Simulation summary

Within r2SCAN, near-interface H interstitial in GeO₂/Ge(110) (amorphous GeO₂ layer, 4.8 Å away from interface 2, bonded to 1 oxygen atom(s) when the charge is +1 and 1 when it is -1) (remark: one site in one model; one charge is only metastable; the H stays a proton, with its electrons on the stack's own atoms; its depth differs with its charge; the same calculation in HSE06 missed its lab check) is found to have an ε(+1/0) − E_VBM, Ge of 1.04 eV and an ε(+1/-1) − E_VBM, Ge of 0.63 eV.

Within ωB97M-V//r2SCAN+rVV10, O₂ adsorbed on α-cristobalite SiO₂(101) with 4.9 NH₂ per nm² (molecular adsorbate, areal density 0.61 nm⁻²) (remark: not checked against measurements; the surface is metastable, as it has a lower form) is found to have an adsorption energy (negative if bound) of -0.15 eV.

w-Zn₀.₆₇Mg₀.₃₃O:Sr with Sr at 16.7% of cation sites (zero pressure, one Zn₂₄Mg₁₆Sr₈O₄₈ SQS) was studied in HSE06 (remark: not checked against measurements), where its unit-cell edge length a equals 3.382 Å and its lattice constant c equals 5.271 Å.

Vacancy-mediated Sn diffusion in titanium monocarbide [Fm-3m] (occupying the C lattice site, associated with a missing C atom) was studied in PBEsol on r2SCAN geometries (remark: not checked against measurements; activation energies built on it missed their lab check), where its migration barrier in all three dimensions equals 2.84 eV and its highest saddle-point energy for solute jumps, relative to the most stable solute–vacancy pair equals 1.58 eV.

Within r2SCAN ΔSCF on r2SCAN+rVV10 geometries, a C atom (in C2H5; bonded to 3 H and C) of the adsorbed product of the step ZnEt2 → ZnEt* + Et* on bare (10-10) face of AlN (surface coverage 1.08 nm⁻²) (remark: not checked against measurements; the product may have lower forms) is found to have a C 1s chemical shift with respect to C bonded to 3 H and C in diethylzinc vapor of -0.84 eV, an initial-state part of the C 1s shift (relative to C bonded to 3 H and C in gaseous ZnEt2) of 0.71 eV and a core-hole screening (final-state) term of the C 1s binding energy shift w.r.t. C with 3 H and one C neighbors in gas-phase DEZ of -1.55 eV.

Within PBEsol, the band of the antisymmetric Si-C stretch of CH3 bonded to Ru and Si (one mode per cell) at the reacting site before the step SiMe3* → SiMe2* + Me* (earlier: SiMe3(NMe2) dissociates at its bond to NMe2) on Ru(0001) with no preadsorbed species (1.0 nm² surface cell) (remark: such values missed their lab check in r2SCAN+rVV10) is found to have a harmonic frequency ω of 601 1/cm.

the oxygen vacancy with added fluorine near the interface between Si₄O₅N₂ and (001) silicon (4.7 Å deep in a-Si₄O₅N₂, measured from interface 1) was studied in r2SCAN (remark: one site in one model; one charge is only metastable; its depth differs with its charge; the same calculation in HSE06 missed its lab check), where its ε(0/-1) − E_VBM, Si equals 1.27 eV.

Within r2SCAN, an ordinary Ga–O bond near the interface between the Al₂O₃ film and the GaN(0001) surface (0.1 Å into the amorphous Al2O3 from interface 1, the Ga face, (0001), of GaN against Al2O3, total charge 0, reaction: among the atoms of Ga-O + HF, a step that breaks Ga-O, Al-F, O-H and Al-F and forms Ga-F, O-H, O-Al and O-Al) (remark: one path at one site in one model; not checked against measurements) is found to have a reaction energy of 1.32 eV.

V_O in amorphous In-Sn-Zn-O (In:Sn:Zn = 3:1:2 at. ratio) (average over sites, Fermi energy at the conduction band bottom, with respect to ½O₂) was studied in HISS (remark: a learned potential made the glass; not checked against measurements; some of its traps are shallow in r2SCAN, and may ionise in a larger cell; at some sites another trap is over 1 eV lower), where its energy of formation for charge state 0 equals 3.66 eV.

Within r2SCAN ΔSCF, an O atom (neighbours Ga at 1.84 Å (which has 4 O), Ga at 1.90 Å (4 O), In at 2.11 Å (5 O); 2.45 Å from the defect) at an O vacancy (charge +2; the missing O was bonded to 2 In and 2 Ga; nearest metals Ga at 2.3 Å, In at 2.4 Å, Ga at 2.4 Å, In at 2.4 Å and Ga at 3.3 Å) in amorphous In-Ga oxide (In:Ga = 1:2) (remark: not checked against measurements; a learned potential made the glass; without the cell's charged background, about 0.2 eV higher per unit of positive charge) is found to have an O 1s chemical shift in binding energy, referenced to the average of all O sites in the defect-free film of 0.31 eV.

Within r2SCAN, an O atom (bonded to 2 Ga and 1 Zn; 2.67 Å from the defect) at an O vacancy with one H 2.2 Å away (charge -1; as H on metal; the missing O was bonded to 2 Ga and 1 Zn; the metals nearest to the vacant site are Ga at 1.6 Å, Ga at 1.6 Å, Zn at 2.1 Å, Ga at 3.2 Å and Zn at 3.4 Å) in a-InGaZnO₄ obtained at a quenching rate of 3 K ps⁻¹ (remark: not checked against measurements; a learned potential made the glass; metals trap two of the electrons, and in HSE06 such forms are almost never as stable as charge +1; without the cell's charged background, about 0.2 eV higher per unit of positive charge; with the core hole its sign may differ) is found to have an initial-state O 1s core-level binding energy shift relative to the O average in the defect-free film of -0.37 eV and an initial-state ΔBE(O 1s) vs. the same atom without the defect of -0.18 eV.

A complex of a substitutional Mo impurity at the In site and interstitial F (Mo_In–Fᵢ) in bixbyite indium(III) oxide [Ia-3] (charge +1, spin 1/2, on the In site with 6 O at a mean 2.19 Å, about C1 symmetry, nucleus: In with 6 O at 2.16 to 2.25 Å, 3.42 Å from the atom with the most spin) was studied in r2SCAN on HSE06 geometries, where its e²Qq/h of ¹¹⁵In equals 161 MHz and its Voronoi spin population of the atom equals 0.007 electrons.

The reaction As-Se + NH3 → As-NH2 + H-Se of one molecule with one As-Se bond in amorphous As2Se3 (at one 2.43 Å bond picked for a low transition state and for a low product, with the attacked As bonded to 3 Se, and the leaving Se to 2 As at an angle of 91° to the bond) was studied in PBE0-D3(BJ) on r2SCAN+rVV10 geometries (remark: a learned potential made the glass), where its theoretical band gap Eg at Γ of the pristine host (no molecule present) equals 2.72 eV, its theoretical Eg (supercell, Γ, pre-reaction complex) equals 2.70 eV, its theoretical E_LUMO − E_HOMO at Γ for the TS cell equals 2.68 eV and its theoretical supercell band gap at Γ in the product state equals 2.62 eV.

Within RPBE at r2SCAN's lattice, S on C's site next to interstitial H in C [Fd-3m] (charge 0, Cs symmetry, local vibrational mode: the 3rd highest of 3, a bend or wag of H across its bond to S) is found to have a harmonic frequency ω of 1785 1/cm.

Within rev-vdW-DF2, the band of the symmetric Mo-F stretch of F bonded to three Mo (2 modes per cell) at the reacting site before the step WF4* → WF3* + F* (earlier: WF6 dissociates at its bond to F, then the fragment gives F to the face) on Mo(110) with no preadsorbed species (1.1 nm² surface cell) (remark: such values missed their lab check in r2SCAN+rVV10) is found to have an intensity-weighted mean harmonic frequency of 402 1/cm.

Within r2SCAN on HSE06 geometries, a complex of a substitutional Ga impurity at the Si site and a substitutional S impurity at the C site (Ga_Si–S_C) in 4H-silicon carbide (4H polytype, charge 0, spin 1/2, on the hexagonal site of C and the hexagonal site of Si, about C1 symmetry, nucleus: Si with 3 C at 1.83 to 1.84 Å and 1 S at 2.19 Å, with the most spin) (remark: may not be the lowest state of this charge; the cell is far too small for this state; sensitive to the k-mesh) is found to have a Voronoi spin population of the atom of 0.126 electrons.

B migration by the interstitial mechanism in RuO2 [P42/mnm] (at the highest saddle for diffusion in three dimensions, B next to 4 O, host Ru displaced off the lattice sites) was studied in r2SCAN (remark: run without spin, though r2SCAN would give the crystal moments), where its B Bader charge equals 2.34 e and its boron atomic volume V from Bader partitioning equals 1.5 Å³.

the initially clean α-Al₂O₃(1-102) surface after adsorption of 1.6 HBr molecules per nm² (1.22 nm² supercell) was studied in r2SCAN+rVV10, where its ⟨q_Bader⟩, added Br, CN_Al = 1 equals -0.78 e and its mean bonded Br-Al interatomic distance, added Br attached to 1 Al equals 2.399 Å.

Within r2SCAN + harmonic transition-state theory, diffusion of interstitial Cl in tungsten disilicide [I4/mmm] (fast-diffusion direction, parallel to the (001) plane) (remark: not checked against measurements; most of the impurity would be trapped at vacancies, so a measured diffusivity would be lower) is found to have a log₁₀[D(100 °C)/(m² s⁻¹)] of -27.2, a log₁₀[D(400 °C)/(m² s⁻¹)] of -17.9, a log₁₀[D(800 °C)/(m² s⁻¹)] of -13.6, an activation energy for diffusion from the Arrhenius slope at 400 °C of 1.55 eV and a log₁₀ of the diffusivity prefactor in m²/s at 400 °C of -6.4.

Within r2SCAN+rVV10, the reaction OH* + NH3 → NH2* + H2O (surface group's replacement) on hydroxylated ZnO (wurtzite) (0001), 5.6 bridging OH/nm^2 (1.08 nm² supercell) (remark: not checked against measurements; the polar slab has an unscreened field) is found to have a binding energy before reaction (negative if bound) of -1.12 eV.

Within rev-vdW-DF2, subsurface S_i beneath Al/Ru-terminated RuAl(110) (energetically most favourable site up to 2.15 Å into the slab, at 1.3 S atoms per square nanometre) (remark: this method missed its lab check on pure metals; metastable, as a structure with a displaced host atom lies over 1 eV lower) is found to have an absorption energy (S referenced to gas-phase H₂S − H₂, negative = exothermic) of 2.82 eV and an energy relative to the adsorbed state S* of 5.07 eV.

A complex of a substitutional Ta impurity at the Sn site and a substitutional Zn impurity at the Sn site (Ta_Sn–Zn_Sn) in rutile stannic oxide [P4₂/mnm] (charge +1, spin 1, about C1 symmetry, nucleus: Sn with 6 O at 2.01 to 2.15 Å, 2.15 Å from the atom with the most spin, mean of 2 alike) was studied in HSE06 (remark: the isotropic part lacks core polarization), where its tin-119 hyperfine tensor eigenvalue with the smallest absolute value equals 65.0 MHz, its A(¹¹⁹Sn) principal value (middle in magnitude) equals 67.3 MHz and its tin-119 hyperfine tensor eigenvalue with the largest absolute value equals 75.0 MHz.

A complex of a substitutional P impurity at the Te site and a substitutional P impurity at the Te site (P_Te–P_Te) in zinc-blende cadmium telluride (charge +2, C1 symmetry, local vibrational mode: the 2nd highest of 7 found about its light atoms, mainly a stretch of Cd-P) was studied in r2SCAN, where its harmonic frequency ω equals 324 1/cm and its ω_harm (64-site cell, 1 k-point) equals 325 1/cm.

Within B3LYP-D4/C-PCM, the intermediate in the aqueous cleavage of the Si-O bond of Si(CH3)2-O in the ring Si(CH3)2O(SiH2O) (a cluster model of a low-k organosilicate) by F⁻ (3 further explicit waters, etchant at 1 mol/L, associative path; at this point: adduct) is found to have a length of the Si–O bond to the leaving group of 1.956 Å, a Si–F distance to the incoming group of 1.787 Å and an angle between the newly bound group and the leaving group at the reaction center of 168 °.

Within r2SCAN, a Zn atom (bonded to 4 O; 2.47 Å from the defect) at interstitial H (charge -1; as a hydroxyl; nearest metals Zn at 2.5 Å, Zn at 2.5 Å, Zn at 2.8 Å, Zn at 2.9 Å and Ga at 3.0 Å) in gallium zinc oxide (amorphous, 1 Ga per 5 Zn) (remark: not checked against measurements; a learned potential made the glass; metals trap two of the electrons, and in HSE06 such forms are almost never as stable as charge +1; includes a lasting rearrangement of the glass; without the cell's charged background, about 0.2 eV higher per unit of positive charge; with the core hole its sign may differ) is found to have an initial-state Zn 1s core-level binding energy shift relative to the Zn average in the defect-free film of 0.43 eV and an initial-state ΔBE(Zn 1s) vs. the same atom without the defect of 0.46 eV.

A complex of a substitutional O impurity at the As site and a substitutional Si impurity at the As site (O_As–Si_As) in zinc-blende gallium(III) arsenide (charge -1, spin 1/2, about C1 symmetry, nucleus: Si with 4 Ga at 2.37 to 2.42 Å, part of the defect, 4.53 Å from the atom with the most spin) was studied in DD-PBE0 on HSE06 geometries (remark: this charge is never the stable one; rough, as it's sensitive to the k-mesh; the isotropic part lacks core polarization), where its ²⁹Si isotropic hyperfine coupling constant equals -4.40 MHz and its ²⁹Si anisotropic HFCC A_aniso (A∥ = A_iso + 2A_aniso) equals -1.07 MHz.

oxygen interstitial near the interface between orthorhombic Hf₀.₅Zr₀.₅O₂(100) and amorphous SiO₂ (0.4 Å into the orthorhombic Hf0.5Zr0.5O2 from interface 1, bonded to 1 Hf + 2 O at charge +2, bonded to 1 Hf + 1 Si + 1 Zr at charge -2, Fermi level at the VBM of orthorhombic Hf0.5Zr0.5O2, against O2 molecules) was studied in HISS (remark: one site in one model; the defect moves or rebonds away from this site; not checked against measurements), where its formation energy for a defect charge of 0 equals 1.17 eV, its formation energy for a defect charge of -1 equals 4.31 eV and its formation energy for a defect charge of -2 equals 6.49 eV.

an interfacial O vacancy in Al-doped HfO₂/SiO₂ on Si(001) (0.8 Å into the amorphous SiO2 from interface 2, the first interface of SiO2 with HfO2, total charge 0, reaction: Si-Si + a free H atom → Si• + H-Si, or a bridge of H) was studied in HISS (remark: one path at one site in one model; may include a change elsewhere in the stack; not checked against measurements), where its initial-state energy referenced to the neutral site and a free hydrogen atom equals 0.10 eV, its transition-state energy relative to the neutral site plus a free H atom equals 0.15 eV and its FS energy w.r.t. neutral site + H atom at infinite separation equals -0.80 eV.

gaseous In(NH2)(NHtBu)2 (name: amidobis(tert-butylamido)indium) was studied in B2GP-PLYP-D3(BJ)//ωB97X-D3(BJ) (remark: not checked against measurements), where its vertical ionization energy equals 7.85 eV, its adiabatic ionisation energy equals 7.29 eV, its adiabatic electron affinity equals 0.57 eV and its VDE of the anion equals 1.42 eV.

a Si dangling bond (backed by two Si and one Ge) with added Cl near the interface of HfO2/SiO2 on Si0.5Ge0.5(001) strained to Si (Si₀.₅Ge₀.₅ side, 0.6 Å from interface 1, i.e. the upper (001) face of Si₀.₅Ge₀.₅ meeting SiO₂) was studied in HSE06 (remark: one site in one model; shallow levels aren't counted; a lower structure may be missing), where its charge state with the lowest formation energy at every Fermi level in the Si₀.₅Ge₀.₅ gap equals 0.00 e.

Within HSE06 on r2SCAN geometries, an In atom (bonded to 6 O; 3.30 Å from the defect) at interstitial H (charge +1; as a hydroxyl; nearest metals In at 2.7 Å, In at 2.7 Å, In at 2.9 Å, Zn at 3.1 Å and In at 3.1 Å) in In-Ga-Zn oxide (amorphous, 10:1:1 metal atomic ratio) (remark: such values missed their lab check, which had only other elements; a learned potential made the glass) is found to have a ¹¹⁵In NQCC (C_Q) of -179 MHz.

Within r2SCAN ΔSCF on HSE06 geometries, a Hf atom (bonded to 8 O at 2.05 to 2.60 Å; 3.3 Å from the defect's centre; 1.4 Å into the monoclinic HfO2 from the interface) at an O vacancy with added N (charge +2; spin moment 1 μB; 0.3 Å into the amorphous SiO2 from the interface) in a stack of m-phase HfO₂(001) on an amorphous SiO₂ layer (remark: atoms' shifts narrowly missed their lab check; one small model of the interface; the mean of any spin-split line; includes a wider rearrangement of the stack; atoms move off their sites; the frozen core made Hf's shifts 21% too large in test molecules) is found to have a Hf 4f BE shift vs. the same atom without the defect of 0.76 eV.